Simulation summary

oxygen interstitial in the subsurface region of Cu(110), 1.8 O atoms/nm², most stable site 2.15 to 4.3 Å deep by rev-vdW-DF2 -> largest shift in a host atom's position 0.24 angstrom, deformation energy E_def of the host lattice 0.78 eV